compound; space group; functional; result
AlLa2Zn; P4/mmm; r²SCAN; "elastic stiffness C11 67.9 GPa; elastic stiffness C12 33.9 GPa; elastic stiffness C13 39.0 GPa; elastic stiffness C33 68.5 GPa; elastic stiffness C44 36.7 GPa; elastic stiffness C66 39.7 GPa"
SmPtAl; Pnma; r²SCAN; "elastic stiffness C11 159 GPa; elastic stiffness C12 85.8 GPa; elastic stiffness C13 96.2 GPa; elastic stiffness C22 164 GPa; elastic stiffness C23 96.6 GPa; elastic stiffness C33 154 GPa"
CuAu2Zn3; Cmmm; r²SCAN; "elastic stiffness C44 50.3 GPa; elastic stiffness C55 64.7 GPa; elastic stiffness C66 29.2 GPa"
CoSeO3·H2O; P21/c; r2SCAN+U+rVV10; "elastic stiffness C11 113 GPa; elastic stiffness C12 35.8 GPa; elastic stiffness C13 10.6 GPa; elastic stiffness C22 106 GPa; elastic stiffness C23 15.8 GPa; elastic stiffness C33 32.0 GPa"
BiPtY4; P21/m; r²SCAN; "elastic stiffness C44 36.7 GPa; elastic stiffness C55 34.8 GPa; elastic stiffness C66 12.4 GPa; elastic stiffness C15 -17.0 GPa; elastic stiffness C25 -1.1 GPa; elastic stiffness C35 6.8 GPa"
GeLa2NiO6; P21/c; r2SCAN+U; "elastic stiffness C11 305 GPa; elastic stiffness C12 121 GPa; elastic stiffness C13 135 GPa; elastic stiffness C22 258 GPa; elastic stiffness C23 93.5 GPa; elastic stiffness C33 267 GPa"
C13H11NO5; P-1; r2SCAN+rVV10; "elastic stiffness C44 2.8 GPa; elastic stiffness C55 3.9 GPa; elastic stiffness C66 2.8 GPa; elastic stiffness C14 1.7 GPa; elastic stiffness C15 1.7 GPa; elastic stiffness C16 0.8 GPa"
BaGa4Pt6; P-6m2; r²SCAN; "elastic stiffness C11 225 GPa; elastic stiffness C12 127 GPa; elastic stiffness C13 125 GPa; elastic stiffness C33 203 GPa; elastic stiffness C44 42.9 GPa"
C9H11CdClN6O; P-1; r2SCAN+rVV10; "elastic stiffness C44 7.3 GPa; elastic stiffness C55 10.2 GPa; elastic stiffness C66 5.2 GPa; elastic stiffness C14 3.2 GPa; elastic stiffness C15 3.3 GPa; elastic stiffness C16 3.3 GPa"
Ga3SiY3; Imm2; r²SCAN; "elastic stiffness C11 176 GPa; elastic stiffness C12 46.2 GPa; elastic stiffness C13 35.3 GPa; elastic stiffness C22 121 GPa; elastic stiffness C23 43.8 GPa; elastic stiffness C33 182 GPa"
PbZrO3; Imma; r²SCAN; "elastic stiffness C11 263 GPa; elastic stiffness C12 84.1 GPa; elastic stiffness C13 123 GPa; elastic stiffness C22 288 GPa; elastic stiffness C23 112 GPa; elastic stiffness C33 276 GPa"
Mn; C2/m; r²SCAN; elastic stiffness C46 11.9 GPa
CuMn2Pt9; P4/mmm; r²SCAN; "elastic stiffness C11 310 GPa; elastic stiffness C12 194 GPa; elastic stiffness C13 192 GPa; elastic stiffness C33 312 GPa; elastic stiffness C44 110 GPa; elastic stiffness C66 107 GPa"
La7GeP5; Cmcm; r2SCAN+rVV10; "elastic stiffness C44 31.4 GPa; elastic stiffness C55 31.6 GPa; elastic stiffness C66 53.9 GPa"
GeRh2Sb; P21/m; r²SCAN; "elastic stiffness C44 74.9 GPa; elastic stiffness C55 94.2 GPa; elastic stiffness C66 90.6 GPa; elastic stiffness C15 11.1 GPa; elastic stiffness C25 8.3 GPa; elastic stiffness C35 -10.6 GPa"
LaNNi2Si2; I4/mmm; r²SCAN; "elastic stiffness C11 216 GPa; elastic stiffness C12 106 GPa; elastic stiffness C13 122 GPa; elastic stiffness C33 296 GPa; elastic stiffness C44 82.6 GPa; elastic stiffness C66 52.7 GPa"